With r²SCAN shifted to the HSE06 gap, we obtain for Sr$_2$CuO$_2$(CO$_3$) (I$\bar{4}$2m) an energy at which direct absorption first reaches 1 per micrometre of 3.54 eV, a computed excess of the optical onset over the energy gap of 0.92 eV, an energy at which direct absorption first reaches 10 per micrometre of 3.61 eV, an α at 589 nm (direct transitions only) of 0.00 per μm and a maximum theoretical PV efficiency for a 0.5-micrometer-thick absorber (direct absorption only) of 0.8 %.
With r²SCAN+rVV10 shifted to the HSE06 gap, we obtain for CsErHgS$_3$ (Cmcm) (remark: 4f levels left out) an energy at which direct absorption first reaches 1 per micrometre of 3.13 eV, a computed excess of the optical onset over the energy gap of 0.08 eV, an energy at which direct absorption first reaches 10 per micrometre of 3.90 eV, an α at 589 nm (direct transitions only) of 0.00 per μm and a maximum theoretical PV efficiency for a 0.5-micrometer-thick absorber (direct absorption only) of 3.4 %.
Calculations on Rb5SbO4F2 (Amm2) with r²SCAN shifted to the HSE06 gap yield an energy at which direct absorption first reaches 1 per micrometre of 5.00 eV, a computed excess of the optical onset over the energy gap of 0.38 eV, an energy at which direct absorption first reaches 10 per micrometre of 5.40 eV, an α at 589 nm (direct transitions only) of 0.00 per μm and a maximum theoretical PV efficiency for a 0.5-micrometer-thick absorber (direct absorption only) of 0.0 %.
With r²SCAN shifted to the HSE06 gap, we obtain for CdPdTeO$_6$ (P$\bar{3}$1c) an energy at which direct absorption first reaches 1 per micrometre of 3.41 eV, a computed excess of the optical onset over the energy gap of 0.07 eV, an energy at which direct absorption first reaches 10 per micrometre of 3.60 eV, an α at 589 nm (direct transitions only) of 0.00 per μm and a maximum theoretical PV efficiency for a 0.5-micrometer-thick absorber (direct absorption only) of 1.6 %.
Calculations on Nd$_7$O$_5$(SeO$_3$)$_4$Cl$_3$ (P$\bar{1}$) with r²SCAN shifted to the HSE06 gap (remark: 4f levels left out) yield an energy at which direct absorption first reaches 1 per micrometre of 5.53 eV, a computed excess of the optical onset over the energy gap of 0.13 eV, an energy at which direct absorption first reaches 10 per micrometre of 6.02 eV, an α at 589 nm (direct transitions only) of 0.00 per μm and a maximum theoretical PV efficiency for a 0.5-micrometer-thick absorber (direct absorption only) of 0.0 %.
With r²SCAN shifted to the HSE06 gap, we obtain for K$_2$CdP$_2$O$_7$ (C2/c) an energy at which direct absorption first reaches 1 per micrometre of 7.02 eV, a computed excess of the optical onset over the energy gap of 1.11 eV, an energy at which direct absorption first reaches 10 per micrometre of 7.59 eV, an α at 589 nm (direct transitions only) of 0.00 per μm and a maximum theoretical PV efficiency for a 0.5-micrometer-thick absorber (direct absorption only) of 0.0 %.
With r²SCAN shifted to the HSE06 gap, we obtain for Mg$_7$SCl$_{12}$ (R$\bar{3}$) an energy at which direct absorption first reaches 1 per micrometre of 6.27 eV, a computed excess of the optical onset over the energy gap of 0.14 eV, an energy at which direct absorption first reaches 10 per micrometre of 6.82 eV, an α at 589 nm (direct transitions only) of 0.00 per μm and a maximum theoretical PV efficiency for a 0.5-micrometer-thick absorber (direct absorption only) of 0.0 %.
Calculations on BiOF (Pnma) with r²SCAN shifted to the HSE06 gap with spin–orbit coupling yield an energy at which direct absorption first reaches 1 per micrometre of 4.18 eV, a computed excess of the optical onset over the energy gap of 0.07 eV, an energy at which direct absorption first reaches 10 per micrometre of 4.44 eV, an α at 589 nm (direct transitions only) of 0.00 per μm and a maximum theoretical PV efficiency for a 0.5-micrometer-thick absorber (direct absorption only) of 0.0 %.
Calculations on Fr$_4$CaMg$_3$F$_{12}$ (R$\bar{3}$m) with r²SCAN shifted to the HSE06 gap with spin–orbit coupling yield an energy at which direct absorption first reaches 1 per micrometre of 8.20 eV, a computed excess of the optical onset over the energy gap of 0.06 eV, an energy at which direct absorption first reaches 10 per micrometre of 9.15 eV, an α at 589 nm (direct transitions only) of 0.00 per μm and a maximum theoretical PV efficiency for a 0.5-micrometer-thick absorber (direct absorption only) of 0.0 %.
With r²SCAN+rVV10 shifted to the HSE06 gap, we obtain for Cs2ThI4Br2 (C2/m) an energy at which direct absorption first reaches 1 per micrometre of 4.25 eV, a computed excess of the optical onset over the energy gap of 0.16 eV, an energy at which direct absorption first reaches 10 per micrometre of 4.32 eV, an α at 589 nm (direct transitions only) of 0.00 per μm and a maximum theoretical PV efficiency for a 0.5-micrometer-thick absorber (direct absorption only) of 0.0 %.
Calculations on C$_5$H$_6$N$_2$O$_2$ (Ibam) with r²SCAN+rVV10 shifted to the HSE06 gap yield an energy at which direct absorption first reaches 1 per micrometre of 4.48 eV, a computed excess of the optical onset over the energy gap of 0.02 eV, an energy at which direct absorption first reaches 10 per micrometre of 4.49 eV, an α at 589 nm (direct transitions only) of 0.00 per μm and a maximum theoretical PV efficiency for a 0.5-micrometer-thick absorber (direct absorption only) of 0.0 %.
Calculations on KAl(CO3)2 (R-3) with r²SCAN shifted to the HSE06 gap yield an energy at which direct absorption first reaches 1 per micrometre of 7.26 eV, a computed excess of the optical onset over the energy gap of 0.48 eV, an energy at which direct absorption first reaches 10 per micrometre of 7.73 eV, an α at 589 nm (direct transitions only) of 0.00 per μm and a maximum theoretical PV efficiency for a 0.5-micrometer-thick absorber (direct absorption only) of 0.0 %.
Calculations on Zn$_3$PI$_2$Br (Pm) with r²SCAN+rVV10 shifted to the HSE06 gap yield an energy at which direct absorption first reaches 1 per micrometre of 3.00 eV, a computed excess of the optical onset over the energy gap of 0.25 eV, an energy at which direct absorption first reaches 10 per micrometre of 4.08 eV, an α at 589 nm (direct transitions only) of 0.00 per μm and a maximum theoretical PV efficiency for a 0.5-micrometer-thick absorber (direct absorption only) of 5.2 %.
With r²SCAN shifted to the HSE06 gap, we obtain for KThP$_3$O$_{10}$ (P2$_1$2$_1$2$_1$) an energy at which direct absorption first reaches 1 per micrometre of 7.27 eV, a computed excess of the optical onset over the energy gap of 0.04 eV, an energy at which direct absorption first reaches 10 per micrometre of 7.37 eV, an α at 589 nm (direct transitions only) of 0.00 per μm and a maximum theoretical PV efficiency for a 0.5-micrometer-thick absorber (direct absorption only) of 0.0 %.
With r²SCAN+U shifted to the HSE06 gap, we obtain for the rubidium sodium uranium fluoride Rb₃Na₂UF₉ (P3̄m1) an energy at which direct absorption first reaches 1 per micrometre of 5.92 eV, a computed excess of the optical onset over the energy gap of 2.28 eV, an energy at which direct absorption first reaches 10 per micrometre of 6.52 eV, an α at 589 nm (direct transitions only) of 0.00 per μm and a maximum theoretical PV efficiency for a 0.5-micrometer-thick absorber (direct absorption only) of 0.0 %.
With r²SCAN shifted to the HSE06 gap, we obtain for tetragonal Er$_2$Ge$_2$O$_7$ (remark: 4f levels left out) an energy at which direct absorption first reaches 1 per micrometre of 5.81 eV, a computed excess of the optical onset over the energy gap of 0.04 eV, an energy at which direct absorption first reaches 10 per micrometre of 6.68 eV, an α at 589 nm (direct transitions only) of 0.00 per μm and a maximum theoretical PV efficiency for a 0.5-micrometer-thick absorber (direct absorption only) of 0.0 %.
With r²SCAN+rVV10 shifted to the HSE06 gap, we obtain for InAsS$_4$ (I$\bar{4}$) an energy at which direct absorption first reaches 1 per micrometre of 3.38 eV, a computed excess of the optical onset over the energy gap of 0.44 eV, an energy at which direct absorption first reaches 10 per micrometre of 3.52 eV, an α at 589 nm (direct transitions only) of 0.00 per μm and a maximum theoretical PV efficiency for a 0.5-micrometer-thick absorber (direct absorption only) of 1.6 %.
Calculations on CsH$_2$AsO$_4$ (Fdd2) with r²SCAN shifted to the HSE06 gap yield an energy at which direct absorption first reaches 1 per micrometre of 6.41 eV, a computed excess of the optical onset over the energy gap of 0.35 eV, an energy at which direct absorption first reaches 10 per micrometre of 7.24 eV, an α at 589 nm (direct transitions only) of 0.00 per μm and a maximum theoretical PV efficiency for a 0.5-micrometer-thick absorber (direct absorption only) of 0.0 %.
With r²SCAN+U+rVV10 shifted to the HSE06 gap, we obtain for Ca$_5$MnBr$_{12}$ (C2/m) an energy at which direct absorption first reaches 1 per micrometre of 5.57 eV, a computed excess of the optical onset over the energy gap of 0.44 eV, an energy at which direct absorption first reaches 10 per micrometre of 6.02 eV, an α at 589 nm (direct transitions only) of 0.00 per μm and a maximum theoretical PV efficiency for a 0.5-micrometer-thick absorber (direct absorption only) of 0.0 %.
With r²SCAN+U shifted to the HSE06 gap, we obtain for TlCr(SO$_4$)$_2$ (P$\bar{3}$) an energy at which direct absorption first reaches 1 per micrometre of 4.89 eV, a computed excess of the optical onset over the energy gap of 0.05 eV, an energy at which direct absorption first reaches 10 per micrometre of 5.18 eV, an α at 589 nm (direct transitions only) of 0.00 per μm and a maximum theoretical PV efficiency for a 0.5-micrometer-thick absorber (direct absorption only) of 0.0 %.
Calculations on CdSn$_2$O$_2$BrCl (Cm) with r²SCAN+rVV10 shifted to the HSE06 gap yield an energy at which direct absorption first reaches 1 per micrometre of 2.99 eV, a computed excess of the optical onset over the energy gap of 0.15 eV, an energy at which direct absorption first reaches 10 per micrometre of 3.80 eV, an α at 589 nm (direct transitions only) of 0.00 per μm and a maximum theoretical PV efficiency for a 0.5-micrometer-thick absorber (direct absorption only) of 4.3 %.
Calculations on CaLuO(BO$_3$) (Pnma) with r²SCAN shifted to the HSE06 gap yield an energy at which direct absorption first reaches 1 per micrometre of 6.24 eV, a computed excess of the optical onset over the energy gap of 0.15 eV, an energy at which direct absorption first reaches 10 per micrometre of 7.77 eV, an α at 589 nm (direct transitions only) of 0.00 per μm and a maximum theoretical PV efficiency for a 0.5-micrometer-thick absorber (direct absorption only) of 0.0 %.
With r²SCAN shifted to the HSE06 gap, we obtain for RbCaAsO$_4$ (Cmcm) an energy at which direct absorption first reaches 1 per micrometre of 6.15 eV, a computed excess of the optical onset over the energy gap of 0.59 eV, an energy at which direct absorption first reaches 10 per micrometre of 6.78 eV, an α at 589 nm (direct transitions only) of 0.00 per μm and a maximum theoretical PV efficiency for a 0.5-micrometer-thick absorber (direct absorption only) of 0.0 %.
With r²SCAN shifted to the HSE06 gap, we obtain for Cs2Rb3IO6 (C2/m) an energy at which direct absorption first reaches 1 per micrometre of 4.23 eV, a computed excess of the optical onset over the energy gap of 0.85 eV, an energy at which direct absorption first reaches 10 per micrometre of 5.06 eV, an α at 589 nm (direct transitions only) of 0.00 per μm and a maximum theoretical PV efficiency for a 0.5-micrometer-thick absorber (direct absorption only) of 0.1 %.
Calculations on Sr$_2$YCu$_2$CoO$_7$ (Fmmm) with r²SCAN+U shifted to the HSE06 gap yield an energy at which direct absorption first reaches 1 per micrometre of 3.09 eV, a computed excess of the optical onset over the energy gap of 0.28 eV, an energy at which direct absorption first reaches 10 per micrometre of 3.38 eV, an α at 589 nm (direct transitions only) of 0.00 per μm and a maximum theoretical PV efficiency for a 0.5-micrometer-thick absorber (direct absorption only) of 3.8 %.
With r²SCAN+rVV10 shifted to the HSE06 gap, we obtain for C$_{10}$H$_8$Cl$_2$N$_2$OSV (P$\bar{1}$) an energy at which direct absorption first reaches 1 per micrometre of 3.44 eV, a computed excess of the optical onset over the energy gap of 0.01 eV, an energy at which direct absorption first reaches 10 per micrometre of 4.96 eV, an α at 589 nm (direct transitions only) of 0.00 per μm and a maximum theoretical PV efficiency for a 0.5-micrometer-thick absorber (direct absorption only) of 1.0 %.
With r²SCAN shifted to the HSE06 gap, we obtain for TlPuO$_4$ (P2$_1$/c) an energy at which direct absorption first reaches 1 per micrometre of 3.01 eV, a computed excess of the optical onset over the energy gap of 0.08 eV, an energy at which direct absorption first reaches 10 per micrometre of 3.25 eV, an α at 589 nm (direct transitions only) of 0.00 per μm and a maximum theoretical PV efficiency for a 0.5-micrometer-thick absorber (direct absorption only) of 4.3 %.
Calculations on Sm$_3$WO$_6$(BO$_3$) (P6$_3$) with r²SCAN shifted to the HSE06 gap (remark: 4f levels left out) yield an energy at which direct absorption first reaches 1 per micrometre of 5.09 eV, a computed excess of the optical onset over the energy gap of 0.20 eV, an energy at which direct absorption first reaches 10 per micrometre of 5.44 eV, an α at 589 nm (direct transitions only) of 0.00 per μm and a maximum theoretical PV efficiency for a 0.5-micrometer-thick absorber (direct absorption only) of 0.0 %.
Calculations on ZnNi$_2$F$_6$ (P4$_2$/mnm) with r²SCAN+U shifted to the HSE06 gap yield an energy at which direct absorption first reaches 1 per micrometre of 6.40 eV, a computed excess of the optical onset over the energy gap of 0.38 eV, an energy at which direct absorption first reaches 10 per micrometre of 6.62 eV, an α at 589 nm (direct transitions only) of 0.00 per μm and a maximum theoretical PV efficiency for a 0.5-micrometer-thick absorber (direct absorption only) of 0.0 %.
With r²SCAN shifted to the HSE06 gap, we obtain for K$_3$NpO$_4$(OH)$_2$ (Pccn) an energy at which direct absorption first reaches 1 per micrometre of 4.42 eV, a computed excess of the optical onset over the energy gap of 0.90 eV, an energy at which direct absorption first reaches 10 per micrometre of 4.70 eV, an α at 589 nm (direct transitions only) of 0.00 per μm and a maximum theoretical PV efficiency for a 0.5-micrometer-thick absorber (direct absorption only) of 0.2 %.
Calculations on K$_2$InUBr$_6$ (C2/m) with r²SCAN+U shifted to the HSE06 gap yield an energy at which direct absorption first reaches 1 per micrometre of 2.91 eV, a computed excess of the optical onset over the energy gap of 0.10 eV, an energy at which direct absorption first reaches 10 per micrometre of 3.49 eV, an α at 589 nm (direct transitions only) of 0.00 per μm and a maximum theoretical PV efficiency for a 0.5-micrometer-thick absorber (direct absorption only) of 5.4 %.
Calculations on InAsO$_4$ (Cmcm) with r²SCAN shifted to the HSE06 gap yield an energy at which direct absorption first reaches 1 per micrometre of 3.98 eV, a computed excess of the optical onset over the energy gap of 0.49 eV, an energy at which direct absorption first reaches 10 per micrometre of 5.44 eV, an α at 589 nm (direct transitions only) of 0.00 per μm and a maximum theoretical PV efficiency for a 0.5-micrometer-thick absorber (direct absorption only) of 0.3 %.